DFT results

amorphous InGaZnO4 of low density (5.24 g/cm³), Zn atom (bonded to 3 O and 1 H; to 4 O without the defect; 1.81 Å from the defect) at an O vacancy holding two H (charge +2; as one H on metal and a hydroxyl; the missing O was bonded to 1 In, 1 Ga and 1 Zn; nearest metals Ga at 1.6 Å, Zn at 2.0 Å, Zn at 3.0 Å, In at 3.0 Å and In at 3.6 Å)
functional: r²SCAN
remark: not checked against measurements; a learned potential made the glass; without the cell's charged background, about 0.2 eV higher per unit of positive charge; with the core hole its sign may differ
initial-state Zn 1s binding-energy shift (relative to its element's mean in the defect-free film): 0.66 eV
initial-state Zn 1s binding-energy shift (relative to the same atom without the defect): 0.90 eV